Computed values

* GaAl5N6 (R3), carbon dopant on a nitrogen site (site 4 of 4), 4.17% C doping: DFT-r2SCAN lattice constant a 5.425 Å, lattice constant c 15.03 Å, mean distance from the doped site to its 4 nearest neighbours 1.972 Å, change in volume per atom 0.754 %
* Si (P-1), Sn substituting for Si (site 2 of 4), 1 in 32: DFT-PBE lattice constant a 3.892 Å, lattice constant b 6.404 Å, lattice constant c 7.286 Å, mean distance from the doped site to its 4 nearest neighbours 2.595 Å, change in volume per atom 1.944 %